Simulation summary

* Mg5Te4S (I-4m2): r2SCAN+rVV10 electron effective mass in the ab plane 0.30 m_e, electron effective mass along c 0.34 m_e